First-principles data

Within HSE06, the V_Zn-Hf_In associate in InGaZnO4 (indium gallium zinc oxide) (space group P2/m, no. 10) (Ga and Zn ordered in rows, charge 0, spin 1/2, on the In site with 6 O at a mean 2.19 Å, about C1 symmetry, nucleus: O with 1 Hf at 2.00 Å and 2 In at 2.11 Å, 3.06 Å from the atom with the most spin) (remark: this charge is never the stable one; the sign means little, as η is near 1) is found to have a quadrupolar coupling constant χ of oxygen-17 of 3.27 MHz and a η_EFG of 0.95.
Within r2SCAN + defect scattering theory, Cu_Nb in NbSi2 (niobium silicide) (space group P6_222, no. 180) (remark: not checked against measurements) is found to have a direction-averaged residual resistivity per atomic percent in the dilute limit of 84.9 μΩ cm per at.%, an a-axis residual resistivity per atomic percent in the dilute limit of 106 μΩ cm per at.% and a c-axis residual resistivity per atomic percent in the dilute limit of 43.6 μΩ cm per at.%.
The reaction Hf* + F* + SiH4(g) → HfH* + SiH3F(g) at a top Hf atom (originally bonded to already come out onto the surface, 6.3 Å from its site, and has 6 F) on m-HfO2(-111) fluorinated to 18.3 F per nm² (reconstructed surface, 1.31 nm² cell) was studied in ωB97M-V//r2SCAN+rVV10 (remark: not checked against measurements; the surface has many rebuilt forms, and lower ones may exist; the surface is metastable, as it has a lower form), where its reaction energy for uptake of the ligand equals 1.20 eV.
Within r2SCAN, an O atom (bonded to 1 In and 3 Zn; 2.96 Å from the defect) at an O vacancy holding one H (charge -1; as H on metal; the missing O was bonded to 1 In and 3 Zn; nearest metals Zn at 1.5 Å, Zn at 2.0 Å, Zn at 2.1 Å, In at 2.1 Å and In at 3.5 Å) in In-Zn-O in the amorphous phase (In:Zn at. ratio 1:3) (remark: not checked against measurements; a learned potential made the glass; it may ionize in a larger cell; metals trap two of the electrons, and in HSE06 such forms are almost never as stable as charge +1; without the cell's charged background, about 0.2 eV higher per unit of positive charge; with the core hole its sign may differ) is found to have an O 1s XPS binding energy shift (initial-state approximation) referenced to the mean of all O sites in the defect-free film of -0.28 eV and an initial-state O 1s core-level shift (CLS) from the same atom's binding energy in the pristine structure of -0.18 eV.
Within r2SCAN+rVV10, a 4-atom Mo cluster on bare Si0.5Ge0.5(100), with buckled dimers (p(2×2)) (lowest-energy flat-lying configuration) (remark: may include a change of the surface itself; an atom lies within the surface; the flat form isn't level) is found to have a d_min(Mo-Mo) in the cluster of 2.32 Å, a distance to the nearest surface Si atom of 2.56 Å, a sum of the Bader charges of the cluster atoms of 1.54 e, a cluster net spin magnetic moment from Hirshfeld analysis of 0.0 Bohr magnetons and an adhesion energy of the cluster to the support, without cluster relaxation energy (positive = attractive) of 11.85 eV.
One HCl molecule in low-k organosilicate glass (SiCOH) with a 1:1 CH3:Si ratio (Si22C22O33H66 supercell) (deepest energy well in a single cell, centered 2.17 Å from the closest atom of the undisturbed matrix, with a closest contact of 1.88 Å between H and O) was studied in rev-vdW-DF2 on r2SCAN+rVV10 geometries (remark: not checked against measurements; the glass is a bond-switching model), where its energy of solution from the gas phase (negative if energetically favourable) equals -0.33 eV.
The reaction Mo(CO)5* + H2 → Mo(CO)5(H2) (which leaves the surface) on amorphous TiO2 with 4.1 OH per nm², carrying the product of Mo(CO)6 → Mo(CO)5* + CO (1.46 nm² cell, gas at 10 Pa) was studied in transition-state theory on r2SCAN+rVV10 (remark: not checked against measurements; one patch of a glass that a learned potential made), where its Arrhenius activation energy for reaction from the adsorbed state (250 °C) equals 0.75 eV, its log10(ν / s⁻¹) of the reaction out of the adsorbed state at 250 °C equals 11.4, its log10(k/s⁻¹) from the adsorbed state at 250 °C equals 4.2, its log kb (base 10, backward reaction, s⁻¹) at 250 °C equals 8.6, its Arrhenius activation energy for desorption of the gaseous product at 250 °C equals 0.59 eV and its log10 of the prefactor of desorption of the gaseous product in s⁻¹ at 250 °C equals 18.0.
The reaction Mo(C6H6)2 → C12H11Mo* + H* (by C-H scission, on the surface's metal atoms) at a full inhibitor layer of bis(dimethylamino)dimethylsilane (bound by SiMe2(NMe2)2 → SiC4H12N* + C2H6N*; 1.1 per nm²) on bare TiN(100) (1.78 nm² cell, gas at 10 Pa) was studied in transition-state theory on rev-vdW-DF2//r2SCAN+rVV10 (remark: not checked against measurements; from a constrained structure, not a true saddle; with estimated vibrations), where its log kb (base 10, backward reaction, s⁻¹) at 250 °C equals 10.6.
the reaction Ru(PhEt)(chd)(g) + 14 HCOOH(g) → Ru(s) + 28 CO(g) + 23 H2(g) (PhEt: ethylbenzene, chd: 1,3-cyclohexadiene) was studied in r2SCAN+rVV10//rev-vdW-DF2 (remark: this method missed its lab check, putting depositions too far uphill), where its electronic reaction energy ΔEr equals 37.76 eV, its ΔrG at 200 °C, pi = 1 bar for every gas equals 7.75 eV, its ΔrG at 300 °C, pi = 1 bar for every gas equals 2.75 eV and its ΔrG at 400 °C, pi = 1 bar for every gas equals -2.29 eV.
The etch step (*Si)3Si(OH) + H2O(g) → (*Si)2Si(OH)2 + *SiH (H2O breaking the Si-Si back bond) on H-Si(111) surface with each top Si atom singly terminated (lateral cell size: 1.15 nm²) was studied in r2SCAN+rVV10 (remark: not checked against measurements), where its ΔE_ads prior to reaction (< 0 when bound) equals -0.46 eV and its relative energy of the product (separated reactants = 0) equals -0.19 eV.
A Si atom (bonded to 4 Si at 2.35 to 2.36 Å; 9.5 Å into the Si from the interface) in a stack of Si(110) with an overlayer of SiO2 (model 2) was studied in PBEsol ΔSCF on HSE06 geometries (remark: atoms' shifts narrowly missed their lab check; one small model of the interface; the frozen core made Si's shifts 12% too large in test molecules), where its Si 2p binding energy shift relative to the average inside the Si layer equals 0.01 eV, its initial-state component of the Si 2p chemical shift from the mean peak position inside the silicon equals 0.01 eV and its final-state contribution to the Si 2p core-level shift relative to the mean line inside the silicon equals 0.00 eV.
Within r2SCAN on r2SCAN+rVV10 geometries, the reaction Si-O + H2 → Si-H + H-O of one molecule with one Si-O bond in P-doped amorphous SiO2 (PSG) with eight Si atoms for every P atom (simulation cell Si32P4O74) (attack on the Si of an SiO4 unit at one 1.63 Å bond chosen for a low saddle point, leaving O shared by 2 Si with a bridging angle of 132°) (remark: the same calculation in r2SCAN+rVV10 missed its lab check on reaction energies; the glass is a bond-switching model) is found to have a net reaction energy E_rxn (reference: molecule in vacuum and empty glass matrix, negative values favorable) of 0.90 eV.